DFT results

| formula | space group | system | functional | result |
|---|---|---|---|---|
| TiSi3C4 | #38 | vanadium on the Ti site, 1/6 substitution | PBE0-1/3 | calculated energy of the lowest unoccupied state relative to the highest occupied state 3.057 eV; total magnetization of the cell 1 μB; max. atomic spin moment ms 0.873 μB |
| sodium cadmium lead oxide (Na2CdPbO4) | #10 | - | DFT-PBEsol | calculated energy of the lowest unoccupied state relative to the highest occupied state 0.539 eV |
| KSb4F13 | I-4 | neutral F vacancy (site 4 of 4), 36-atom cell | DFT (LDA) | calculated energy of the lowest unoccupied state relative to the highest occupied state 0.861 eV |
| tin germanide (SnGe) | #187 | neutral Sn vacancy (VSn) (site 2 of 3), 36-site supercell | DFT-HSE06 | calculated energy of the lowest unoccupied state relative to the highest occupied state 0.000 eV; total magnetization of the cell 0.000 μB; max. atomic spin moment ms 0.000 μB |
| Zn2Cd2Se3Te | #6 | P on the Se site (PSe) (site 5 of 6), 1/12 substitution | DFT-HSE06 | calculated energy of the lowest unoccupied state relative to the highest occupied state 0.000 eV |
| Sn2Zn2NAs3 | #5 | In on the Zn site (InZn), 1/8 substitution | r²SCAN+SOC | calculated energy of the lowest unoccupied state relative to the highest occupied state 0.000 eV |
| Al2GaPSb2 | #1 | Ge on the Sb site (GeSb) (site 2 of 4), 1/8 substitution | PBEsol+D3 | calculated energy of the lowest unoccupied state relative to the highest occupied state 0.000 eV |
| Ti3SiO8 | #6 | neutral O vacancy (VO) (site 3 of 8), 24-site supercell | DFT-HSE06 | calculated energy of the lowest unoccupied state relative to the highest occupied state 2.442 eV |